Simulation summary

compound; symmetry; functional; remark; net magnetization [μB/atom]; lab value
P4O7Se; P21/c; HSE06+D3; -; 0.00; -
SrAlSiN3; P21; r2SCAN+rVV10; -; 0.00; -
BaCuB2O5; C2; r2SCAN+U+rVV10; the magnetic order is undecided; 0.11; -
wurtzite ZnO; P63mc; DFT-r2SCAN; -; 0.00; "ZnO (P63mc): saturation moment per atom 0.0045 μB (298 K, defect-induced magnetism, 480 nm thick film, maximum versus thickness; bulk is diamagnetic, SQUID magnetometry)"
Al2SbAs; I-42d; r2SCAN+rVV10; -; 0.00; -
CaCrP2O7; P-1; DFT-HSE06; the magnetic order is undecided; 0.00; -
TbAgGa2; Cmcm; DFT-r2SCAN; 4f moments left out; 0.00; -
β-Al2TiO5; Cmcm; DFT-r2SCAN; -; 0.00; -